Relaxed structures from a DFT study of O on P's site at the P core of the 30° Shockley partial in GaP (F-43m)

They can include metastable forms and reference structures, such as a clean host or a free molecule. Learned potentials proposed many of the starting structures, and made any amorphous part.

The defect in the dipole's cell (Ga288OP287, charge -3), relaxed in r2SCAN:
576
Lattice="20.6184 -18.908 0.9328 19.5518 18.908 -0.8187 0 0 15.4207" pbc="T T T"
P 12.018 9.038 -0.342
Ga 27.629 9.866 -0.277
P 16.523 5.884 -0.177
Ga 25.442 6.691 -0.197
P 18.739 9.03 -0.155
P 25.419 9.047 -0.198
Ga 14.258 9.819 -0.223
P 14.285 12.187 -0.196
Ga 23.283 3.537 -0.095
P 23.225 5.896 -0.145
Ga 18.754 6.669 -0.145
Ga 20.969 9.821 -0.148
P 20.978 12.178 -0.111
Ga 16.528 12.968 -0.122
Ga 23.205 12.976 -0.136
P 23.229 15.325 -0.058
P 16.587 15.33 -0.037
Ga 18.832 16.131 -0.008
Ga 12.451 -2.788 0.239
Ga 25.822 -2.748 0.228
P 28.169 -6.677 0.392
Ga 10.291 -5.926 0.4
P 10.268 -3.589 0.384
P 30.424 -3.449 0.389
Ga 30.407 -5.839 0.483
P 8.076 -6.704 0.579
Ga 5.888 -2.752 0.732
Ga 32.694 -2.7 0.829
Ga 3.842 0.381 0.934
P 6.005 -0.417 0.954
P 39.617 -0.409 1.072
Ga 37.427 0.397 1.126
P 32.867 -0.352 1.232
P 4.094 2.743 1.184
Ga 6.401 3.425 1.291
P 6.412 5.83 1.347
Ga 33.164 3.611 1.443
P 33.2 5.96 1.474
Ga 8.65 6.635 1.512
P 10.981 2.682 1.65
P 30.951 2.891 1.609
Ga 28.759 6.746 1.608
P 28.745 9.088 1.626
Ga 10.894 9.85 1.561
P 9.012 -0.511 1.693
Ga 13.193 3.51 1.74
P 13.161 5.883 1.662
P 26.559 5.91 1.722
Ga 15.392 6.67 1.738
P 15.386 9.037 1.718
Ga 24.304 9.827 1.74
P 17.714 2.744 1.828
P 24.402 2.75 1.837
Ga 19.935 3.527 1.842
Ga 26.611 3.548 1.775
P 19.882 5.887 1.789
Ga 22.105 6.676 1.783
P 22.081 9.032 1.776
Ga 17.621 9.82 1.771
P 17.638 12.182 1.807
P 24.301 12.176 1.775
Ga 19.872 12.973 1.827
P 15.626 -0.403 1.946
P 28.883 -0.389 1.882
Ga 17.831 0.385 1.944
Ga 24.526 0.39 1.934
P 19.917 15.331 1.91
Ga 22.15 16.138 1.894
P 22.315 -0.405 1.967
Ga 11.144 0.314 1.972
P 18.011 -16.141 2.127
Ga 20.244 -15.35 2.104
P 20.229 -3.545 2.096
Ga 15.761 -2.758 2.094
Ga 22.451 -2.764 2.104
P 20.302 -12.986 2.173
Ga 15.866 -12.178 2.22
Ga 22.541 -12.209 2.192
P 15.868 -9.823 2.236
P 22.555 -9.843 2.21
Ga 18.09 -9.043 2.2
P 18.066 -6.685 2.175
P 24.781 -6.702 2.225
Ga 13.61 -5.91 2.225
Ga 20.288 -5.905 2.167
P 13.569 -3.561 2.165
P 26.971 -3.539 2.198
Ga 29.202 -2.709 2.24
Ga 30.937 0.632 2.243
Ga 24.796 -9.071 2.262
Ga 11.418 -9.05 2.33
P 11.402 -6.708 2.317
Ga 27.015 -5.903 2.292
Ga 9.155 -2.755 2.313
P 29.282 -9.88 2.398
P 31.532 -6.671 2.445
Ga 6.966 -5.927 2.532
P 6.969 -3.597 2.605
Ga 33.784 -5.913 2.654
P 33.836 -3.548 2.739
Ga 36.104 -2.777 2.834
P 2.718 -0.405 2.856
Ga 0.533 0.395 2.916
P 36.331 -0.417 3.04
Ga 7.256 0.296 2.98
Ga 34.142 0.366 3.133
P 7.509 2.675 3.259
P 34.247 2.758 3.328
Ga 32.094 6.748 3.418
Ga 9.783 3.423 3.518
Ga 29.885 3.707 3.547
P 9.779 5.828 3.471
P 29.857 6.03 3.537
P 12.017 9.043 3.515
Ga 12.009 6.658 3.564
Ga 14.257 9.827 3.634
Ga 27.633 9.851 3.577
P 14.36 2.74 3.696
P 27.725 2.763 3.696
Ga 16.58 3.528 3.741
P 16.531 5.891 3.68
P 23.227 5.892 3.709
Ga 18.759 6.673 3.712
Ga 25.444 6.691 3.657
P 18.742 9.033 3.701
P 25.418 9.043 3.656
Ga 20.97 9.822 3.708
P 14.279 12.197 3.663
P 20.978 12.179 3.744
Ga 16.524 12.973 3.738
Ga 23.204 12.977 3.718
Ga 27.796 0.379 3.824
P 21.066 2.743 3.781
Ga 23.279 3.533 3.759
P 16.577 15.334 3.83
P 23.237 15.329 3.794
P 12.319 -0.417 3.916
P 18.971 -0.4 3.887
P 25.6 -0.404 3.9
Ga 14.502 0.378 3.863
Ga 21.182 0.383 3.879
Ga 18.821 16.133 3.854
P 21.343 -16.143 4.023
Ga 23.6 -15.362 4.045
P 16.887 -3.542 4.03
Ga 19.097 -2.758 4.01
Ga 16.907 -15.348 4.071
P 16.964 -12.982 4.134
P 23.654 -12.995 4.12
Ga 19.191 -12.199 4.107
P 19.202 -9.835 4.126
Ga 21.433 -9.056 4.132
P 21.412 -6.693 4.105
Ga 16.943 -5.899 4.099
Ga 23.644 -5.916 4.135
P 23.586 -3.554 4.056
Ga 12.429 -2.769 4.079
Ga 25.813 -2.757 4.091
Ga 25.913 -12.251 4.195
P 25.927 -9.866 4.2
P 12.535 -9.816 4.248
Ga 14.754 -9.037 4.172
P 14.729 -6.687 4.151
P 28.172 -6.675 4.245
P 10.25 -3.592 4.226
P 30.439 -3.445 4.24
Ga 28.165 -9.061 4.3
Ga 10.289 -5.922 4.252
Ga 30.412 -5.837 4.335
P 8.075 -6.718 4.429
Ga 5.906 -2.756 4.571
Ga 32.73 -2.731 4.673
Ga 31.005 0.63 4.725
P 6.008 -0.415 4.833
Ga 3.847 0.384 4.796
P 39.583 -0.406 4.949
Ga 37.387 0.396 5.011
P 4.082 2.751 5.04
P 33.055 -0.408 5.08
Ga 6.371 3.482 5.157
P 6.402 5.869 5.213
Ga 33.185 3.62 5.277
P 33.206 5.969 5.326
P 30.986 2.878 5.426
Ga 8.651 6.643 5.365
Ga 10.894 9.856 5.417
P 10.977 2.679 5.503
P 13.16 5.884 5.516
Ga 28.754 6.752 5.49
P 28.743 9.09 5.494
P 9.05 -0.542 5.574
Ga 13.19 3.51 5.59
Ga 26.601 3.551 5.612
P 19.885 5.889 5.646
P 26.554 5.911 5.579
Ga 15.392 6.672 5.592
Ga 22.108 6.676 5.637
P 15.386 9.038 5.572
P 22.082 9.033 5.631
Ga 17.622 9.819 5.626
Ga 24.304 9.826 5.594
P 24.302 12.176 5.629
P 29.059 -0.338 5.727
P 17.722 2.747 5.687
P 24.394 2.749 5.693
Ga 19.941 3.529 5.7
P 17.641 12.18 5.661
Ga 19.874 12.972 5.681
Ga 22.155 16.137 5.744
P 15.646 -0.399 5.811
P 22.288 -0.408 5.832
Ga 11.15 0.312 5.842
Ga 17.846 0.387 5.804
Ga 24.491 0.388 5.811
P 19.922 15.33 5.762
Ga 15.755 -2.755 5.947
P 18.001 -16.141 5.986
Ga 20.236 -15.35 5.96
P 20.3 -12.985 6.028
Ga 22.539 -12.205 6.047
P 18.063 -6.684 6.032
Ga 20.285 -5.906 6.024
P 13.557 -3.551 6.009
P 20.224 -3.546 5.954
P 26.993 -3.521 6.05
Ga 22.445 -2.766 5.962
Ga 15.872 -12.174 6.075
P 15.869 -9.82 6.093
P 22.557 -9.839 6.064
Ga 24.799 -9.067 6.113
Ga 18.09 -9.042 6.057
P 24.789 -6.695 6.077
Ga 13.604 -5.902 6.079
Ga 27.026 -5.891 6.145
Ga 29.231 -2.677 6.088
Ga 11.417 -9.047 6.19
P 11.398 -6.707 6.173
Ga 9.169 -2.756 6.183
P 29.283 -9.873 6.253
P 31.531 -6.666 6.303
Ga 6.966 -5.927 6.379
Ga 33.782 -5.908 6.52
P 6.976 -3.596 6.456
P 33.827 -3.543 6.619
Ga 36.092 -2.763 6.702
P 2.722 -0.405 6.711
Ga 7.319 0.302 6.84
Ga 0.544 0.397 6.769
P 36.272 -0.399 6.939
Ga 34.062 0.425 7.054
P 7.506 2.689 7.1
P 34.237 2.793 7.193
P 9.779 5.835 7.324
Ga 32.089 6.74 7.275
Ga 9.779 3.433 7.362
Ga 29.89 3.602 7.384
P 29.872 5.959 7.386
Ga 12.01 6.661 7.417
P 12.018 9.045 7.37
Ga 27.627 9.863 7.432
P 14.358 2.74 7.549
P 27.705 2.778 7.542
P 16.531 5.893 7.534
Ga 25.441 6.688 7.514
P 25.417 9.043 7.511
Ga 14.26 9.824 7.489
P 14.288 12.192 7.517
Ga 27.87 0.424 7.618
P 21.066 2.743 7.641
Ga 16.577 3.53 7.595
Ga 23.281 3.535 7.617
P 23.224 5.893 7.566
Ga 18.759 6.674 7.567
P 18.742 9.035 7.557
Ga 20.971 9.823 7.564
P 20.98 12.182 7.6
Ga 16.532 12.972 7.592
Ga 23.206 12.979 7.572
P 23.24 15.332 7.649
P 25.656 -0.393 7.726
Ga 14.514 0.379 7.727
Ga 21.169 0.383 7.747
P 16.593 15.333 7.678
Ga 18.84 16.133 7.71
P 12.338 -0.416 7.781
P 18.959 -0.401 7.758
P 21.34 -16.142 7.877
Ga 23.591 -15.357 7.898
Ga 16.91 -15.344 7.934
P 23.593 -3.551 7.908
P 16.88 -3.542 7.886
Ga 12.433 -2.766 7.935
Ga 19.091 -2.759 7.867
Ga 25.822 -2.749 7.938
P 16.966 -12.979 7.991
P 23.651 -12.99 7.977
Ga 19.194 -12.199 7.965
P 19.206 -9.835 7.982
Ga 21.437 -9.056 7.989
Ga 14.748 -9.039 8.027
P 14.721 -6.687 8.005
P 21.416 -6.692 7.96
Ga 16.936 -5.899 7.956
Ga 23.65 -5.916 7.989
Ga 25.903 -12.227 8.056
P 25.923 -9.85 8.059
P 12.526 -9.816 8.111
P 28.17 -6.674 8.102
Ga 10.292 -5.926 8.115
P 10.261 -3.602 8.091
P 30.425 -3.448 8.1
Ga 28.165 -9.059 8.156
Ga 30.408 -5.837 8.194
P 8.074 -6.711 8.281
Ga 5.911 -2.762 8.421
Ga 32.695 -2.699 8.541
P 6.012 -0.411 8.67
Ga 3.847 0.386 8.653
P 39.638 -0.408 8.814
P 32.867 -0.351 8.944
Ga 37.442 0.395 8.853
P 4.079 2.754 8.889
Ga 6.36 3.499 8.992
P 6.398 5.879 9.064
Ga 33.165 3.612 9.153
P 33.2 5.962 9.185
Ga 8.649 6.642 9.219
P 30.952 2.893 9.319
Ga 28.759 6.75 9.32
P 28.743 9.093 9.34
Ga 10.894 9.853 9.273
P 10.972 2.685 9.352
Ga 13.186 3.511 9.441
P 13.159 5.884 9.37
P 26.559 5.912 9.434
Ga 15.391 6.671 9.447
P 15.387 9.038 9.429
Ga 24.304 9.827 9.449
P 9.059 -0.53 9.492
P 17.714 2.744 9.545
P 24.402 2.75 9.549
Ga 26.611 3.549 9.486
P 19.882 5.888 9.502
Ga 22.105 6.676 9.494
P 22.082 9.033 9.487
Ga 17.623 9.822 9.482
P 17.645 12.185 9.52
P 24.303 12.177 9.483
Ga 19.881 12.977 9.54
P 28.883 -0.389 9.591
Ga 24.525 0.39 9.644
Ga 19.935 3.527 9.556
P 19.935 15.337 9.624
Ga 22.175 16.143 9.607
P 15.617 -0.4 9.694
P 22.314 -0.406 9.678
Ga 11.157 0.324 9.685
Ga 17.826 0.385 9.674
P 18.016 -16.142 9.842
Ga 20.248 -15.352 9.821
P 20.228 -3.546 9.806
Ga 15.755 -2.756 9.807
Ga 22.451 -2.765 9.814
P 20.305 -12.988 9.887
Ga 15.867 -12.177 9.931
Ga 22.544 -12.211 9.909
P 15.868 -9.822 9.946
P 22.557 -9.844 9.923
Ga 18.09 -9.043 9.91
P 18.065 -6.685 9.884
P 24.782 -6.703 9.937
Ga 13.602 -5.903 9.938
Ga 20.288 -5.905 9.877
P 13.559 -3.555 9.864
P 26.97 -3.539 9.908
Ga 29.202 -2.709 9.95
Ga 24.797 -9.073 9.978
Ga 27.015 -5.903 10.003
Ga 9.164 -2.754 10.022
Ga 30.936 0.633 9.951
P 29.283 -9.874 10.11
Ga 11.411 -9.029 10.055
P 11.386 -6.68 10.054
P 31.533 -6.669 10.157
Ga 6.968 -5.932 10.23
P 6.982 -3.605 10.303
Ga 33.785 -5.912 10.367
P 33.837 -3.548 10.451
Ga 36.106 -2.778 10.546
P 2.802 -0.402 10.616
Ga 7.267 0.322 10.638
Ga 0.593 0.39 10.656
P 36.33 -0.418 10.755
Ga 34.141 0.365 10.845
P 7.485 2.694 10.93
P 34.249 2.757 11.038
Ga 32.093 6.749 11.128
Ga 9.755 3.418 11.207
P 9.773 5.823 11.181
P 29.857 6.031 11.248
P 12.015 9.035 11.227
Ga 29.885 3.708 11.258
Ga 12.004 6.647 11.274
Ga 14.255 9.821 11.346
Ga 27.635 9.861 11.291
P 14.34 2.728 11.404
P 27.725 2.764 11.406
P 16.524 5.884 11.39
P 23.229 5.895 11.42
Ga 18.754 6.671 11.423
Ga 25.446 6.696 11.368
P 18.743 9.032 11.412
P 25.421 9.051 11.367
Ga 20.973 9.825 11.42
P 14.28 12.193 11.374
Ga 16.524 12.97 11.449
Ga 23.219 12.984 11.43
Ga 27.796 0.379 11.533
P 21.068 2.744 11.493
Ga 16.567 3.521 11.454
Ga 23.281 3.535 11.47
P 20.989 12.184 11.456
P 16.581 15.333 11.541
P 23.265 15.338 11.508
P 18.976 -0.401 11.604
P 25.601 -0.404 11.609
Ga 14.46 0.371 11.613
Ga 21.186 0.384 11.592
Ga 18.827 16.131 11.564
P 21.356 -16.145 11.742
P 16.887 -3.544 11.739
Ga 19.097 -2.759 11.721
P 12.252 -0.433 11.666
Ga 23.613 -15.37 11.766
Ga 16.909 -15.348 11.783
P 16.966 -12.983 11.844
P 23.659 -13.001 11.84
Ga 19.193 -12.2 11.819
P 19.204 -9.836 11.836
Ga 21.434 -9.057 11.844
P 21.413 -6.694 11.815
Ga 16.944 -5.9 11.809
Ga 23.645 -5.917 11.846
P 23.587 -3.555 11.766
Ga 12.44 -2.774 11.786
Ga 25.814 -2.757 11.801
Ga 25.914 -12.249 11.928
P 25.927 -9.865 11.922
Ga 14.754 -9.036 11.881
P 14.729 -6.686 11.858
P 12.535 -9.814 11.959
Ga 28.165 -9.06 12.013
P 28.172 -6.675 11.957
Ga 10.271 -5.88 12.001
Ga 30.412 -5.837 12.047
P 10.238 -3.523 11.972
P 30.437 -3.446 11.95
P 8.071 -6.702 12.143
Ga 5.944 -2.757 12.269
Ga 32.728 -2.732 12.383
Ga 31.001 0.63 12.433
P 6.238 -0.438 12.605
Ga 4.013 0.364 12.566
P 39.592 -0.408 12.658
Ga 37.393 0.397 12.72
P 33.049 -0.409 12.789
P 4.119 2.74 12.76
Ga 6.407 3.442 12.883
P 6.417 5.839 12.939
Ga 33.184 3.617 12.984
P 33.207 5.964 13.032
P 30.986 2.876 13.135
Ga 8.653 6.641 13.077
Ga 10.894 9.853 13.127
P 10.884 2.581 13.212
P 13.129 5.832 13.226
Ga 28.755 6.754 13.201
P 28.743 9.094 13.206
Ga 13.138 3.437 13.297
Ga 26.603 3.553 13.322
P 26.556 5.914 13.289
Ga 15.369 6.641 13.301
Ga 22.111 6.684 13.347
P 15.375 9.016 13.282
P 22.092 9.044 13.342
Ga 17.613 9.807 13.336
Ga 24.317 9.846 13.306
P 24.327 12.205 13.343
P 29.057 -0.339 13.437
P 17.72 2.745 13.396
P 24.396 2.75 13.403
Ga 19.941 3.531 13.41
P 19.887 5.892 13.356
P 17.638 12.171 13.371
Ga 19.874 12.967 13.391
P 15.643 -0.406 13.527
P 22.296 -0.408 13.542
Ga 17.846 0.387 13.516
Ga 24.496 0.389 13.521
P 19.926 15.327 13.471
Ga 22.162 16.132 13.453
Ga 10.961 0.183 13.574
P 18.006 -16.141 13.697
Ga 20.242 -15.352 13.674
P 20.301 -12.987 13.74
P 18.066 -6.686 13.74
Ga 20.288 -5.906 13.733
P 13.561 -3.557 13.721
P 20.227 -3.548 13.662
Ga 15.76 -2.763 13.659
Ga 22.447 -2.766 13.672
Ga 15.872 -12.175 13.783
Ga 22.541 -12.208 13.762
P 15.87 -9.821 13.8
P 22.557 -9.841 13.777
Ga 24.799 -9.067 13.831
Ga 18.091 -9.043 13.765
P 24.788 -6.696 13.791
Ga 13.611 -5.906 13.79
P 26.992 -3.522 13.761
Ga 29.23 -2.677 13.798
O 9.258 -0.704 13.843
Ga 11.417 -9.048 13.9
P 11.402 -6.705 13.887
Ga 27.025 -5.892 13.857
Ga 9.209 -2.643 13.928
P 29.283 -9.876 13.965
P 31.53 -6.669 14.013
Ga 7 -5.886 14.098
Ga 33.781 -5.91 14.23
P 7.013 -3.529 14.183
P 33.824 -3.545 14.327
Ga 36.088 -2.765 14.409
P 2.75 -0.411 14.405
Ga 0.564 0.397 14.464
P 36.262 -0.4 14.639
Ga 7.62 0.135 14.681
Ga 34.055 0.426 14.759
P 7.581 2.583 14.814
P 34.235 2.792 14.902
P 9.784 5.834 15.035
Ga 32.092 6.731 14.98
Ga 9.791 3.443 15.091
Ga 29.89 3.6 15.093
P 29.873 5.956 15.094
Ga 12.013 6.654 15.128
Ga 27.871 0.423 15.329
P 14.34 2.728 15.257
P 21.068 2.744 15.348
P 27.706 2.777 15.252
Ga 16.567 3.521 15.301
P 25.658 -0.393 15.437
Ga 14.478 0.371 15.416
P 12.285 -0.444 15.472
P 18.97 -0.402 15.46
Ga 21.177 0.384 15.454
P 21.353 -16.143 15.588
Ga 23.61 -15.367 15.613
Ga 16.908 -15.343 15.642
P 16.886 -3.546 15.595
P 23.594 -3.549 15.619
Ga 19.096 -2.76 15.576
P 16.964 -12.979 15.7
P 23.657 -12.998 15.687
Ga 19.192 -12.198 15.674
P 19.204 -9.834 15.691
Ga 21.435 -9.055 15.698
Ga 14.752 -9.043 15.736
P 14.728 -6.691 15.714
P 21.416 -6.691 15.67
Ga 16.942 -5.903 15.665
Ga 23.649 -5.913 15.7
Ga 25.913 -12.246 15.773
P 25.926 -9.864 15.772
P 12.533 -9.829 15.811
Ga 28.164 -9.062 15.867
